First-principles data

Compound, Symmetry, System, Functional, Remark, Result
GaSc6Te2, "P-62m, No. 189", "neutral Te vacancy (V_Te), 27-atom cell, chemical potentials of the pure elements", r2SCAN, doubtful: it includes the strain energy of another functional's geometry, defect formation enthalpy ΔHf 4.33 eV
ordered CdSe0.75Te0.25, "P3m1, No. 156", "Sb replacing Cd (Sb_Cd) (site 2 of 4), 1 in every 16 substituted", PBEsol, "doubtful: the moment doesn't fit the electron count, so bands are partly filled on this k-mesh", net magnetic moment of the simulation cell (spin only) 0.645 Bohr magnetons; maximum spin magnetic moment on a single atom 0.104 Bohr magnetons